Simulation summary

## Zn6Te5S in I222
MACE-MPA-0 (machine-learned potential) results
remark: without LO-TO splitting
highest zone-center phonon: 232 cm⁻¹

## SnMo8 in I4/mmm
PET-OMat-S (machine-learned potential) results
remark: without LO-TO splitting
highest zone-center phonon: 218 cm⁻¹

## Ca2ZrTiO6 in P4/mmm
GGA-PBEsol results
remark: without LO-TO splitting
highest zone-center phonon: 820 cm⁻¹

## Mg2CdZnO4 in P3m1
r²SCAN results
remark: without LO-TO splitting
highest zone-center phonon: 628 cm⁻¹